Computed values

crystal & case & theory & average of the Hf–O(Ar) bond lengths [Å] & average hafnium–water bond length [Å] & number of H-bonds donated to outer-shell waters & total number of HBs accepted from the outer solvating waters \\
\hline
[Hf(C6H4O2)2(H2O)3](aq) & pentagonal bipyramidal, singlet, ligand bound by 4 phenolic O; ligand, in any protonation state: catecholate & B3LYP-D4/C-PCM with 12 explicit outer waters & 2.143 & 2.228 & 6 & 6 \\